Computed values

Q: What does r²SCAN on HSE06 geometries give for manganese incorporated on the indium sublattice in bixbyite indium oxide (charge 0, spin 2, on the In site with 6 O at a mean 2.19 Å, about C2 symmetry, nucleus: Mn with 6 O at 1.93 to 2.30 Å, part of the defect and with the most spin) (remark: transition-metal guests' couplings missed their lab check; the orbital term is left out, and may be large)?
A: The isotropic ⁵⁵Mn HFC a_iso is -72.1 MHz and the ⁵⁵Mn dipolar HFC constant (A∥ − A_iso)/2 is 26.8 MHz.

Q: What does r²SCAN on HSE06 geometries give for Mn on Ga's site in β-Ga2O3 [C2/m] (charge 0, spin 2, on the Ga site with 6 O at a mean 2.00 Å, about C1 symmetry, nucleus: Mn with 6 O at 1.92 to 2.21 Å, part of the defect and with the most spin) (remark: transition-metal guests' couplings missed their lab check; the orbital term is left out, and may be large)?
A: The isotropic ⁵⁵Mn HFC a_iso is -109 MHz and the ⁵⁵Mn dipolar HFC constant (A∥ − A_iso)/2 is 30.7 MHz.

Q: What does r²SCAN on HSE06 geometries give for interstitial manganese in silicon-I (charge +1, spin 2, about C3v symmetry, nucleus: Mn with 10 Si at 2.40 to 2.78 Å, part of the defect and with the most spin) (remark: transition-metal guests' couplings missed their lab check; the orbital term is left out, and may be large)?
A: The isotropic ⁵⁵Mn HFC a_iso is -60.2 MHz and the ⁵⁵Mn dipolar HFC constant (A∥ − A_iso)/2 is -13.0 MHz.

Task: estimate the PBEsol on HSE06 geometries result for manganese incorporated on the hafnium sublattice in monoclinic hafnium oxide [#14] (charge +1, spin 2, about C1 symmetry, nucleus: Mn with 6 O at 1.84 to 2.07 Å, part of the defect and with the most spin) (remark: transition-metal guests' couplings missed their lab check; the ground state is unsure; the orbital term is left out, and may be large).
Answer: isotropic ⁵⁵Mn HFC a_iso -90.5 MHz and ⁵⁵Mn dipolar HFC constant (A∥ − A_iso)/2 3.50 MHz

Task: estimate the DD-PBE0 on HSE06 geometries result for Mn on Ga's site in wurtzite GaN [P63mc] (charge 0, spin 2, about C3v symmetry, nucleus: Mn with 4 N at 1.91 to 2.01 Å, part of the defect and with the most spin) (remark: transition-metal guests' couplings missed their lab check; the orbital term is left out, and may be large).
Answer: isotropic ⁵⁵Mn HFC a_iso -97.7 MHz and ⁵⁵Mn dipolar HFC constant (A∥ − A_iso)/2 -30.6 MHz

Task: estimate the HSE06 result for Mn on Si's site in β-Si3N4 [P63/m] (charge -2, spin 5/2, about Cs symmetry, nucleus: Mn with 4 N at 1.97 to 1.99 Å, part of the defect and with the most spin) (remark: transition-metal guests' couplings missed their lab check; the orbital term is left out, and may be large).
Answer: isotropic ⁵⁵Mn HFC a_iso -111 MHz and ⁵⁵Mn dipolar HFC constant (A∥ − A_iso)/2 -1.20 MHz